Simulation summary

Compound & Space group & System & Functional & Remark & Formation energy [eV per atom] & measured \\
\hline
Bi2CN2O2 & P-3m1, #164 & - & MACE-MPA-0 (machine-learned potential) & - & -0.6 & - \\
Mg3RuAu2 & P4/mmm, #123 & - & DFT (r2SCAN) & - & -0.4 & - \\
LiLu2RuO6 & C2/m, #12 & - & DFT (PBEsol) & - & -2.4 & - \\
Sr2VNbO6 & C2/m, #12 & ferromagnetic & rev-vdW-DF2 & doubtful: it includes the strain energy of another functional's geometry & -3.0 & - \\
Ta2Ag9Ni & I4/mmm, #139 & I4/mmm atomic arrangement with 67% mixed pairs & DFT (r2SCAN) & - & 0.5 & - \\
AgCd2GaS4 & Pm, #6 & - & hybrid DFT (HSE06) & doubtful: it includes the strain energy of another functional's geometry & -0.6 & - \\
NbMoCu2Al4 & C222 & - & DFT (r2SCAN) & - & -0.2 & - \\
A15 V3Ge & - & - & rSCAN & doubtful: it includes the strain energy of another functional's geometry & -0.4 & formation enthalpy = -141.2 kJ/mol, or -0.3659 eV/atom (cubic, 298 K) \\
Ru3Pd3Al5Sn & Cmm2 & - & DFT (r2SCAN) & - & -0.8 & - \\
Al2TiN3 & Cmmm, #65 & - & DFT (PBEsol) & - & -1.4 & - \\
Rh7Au2 & P-31m, #162 & - & vdW-DF-cx & doubtful: it includes the strain energy of another functional's geometry & 0.2 & - \\
LiGe2P3 & Cm, #8 & - & MS2 & doubtful: it includes the strain energy of another functional's geometry & -0.1 & - \\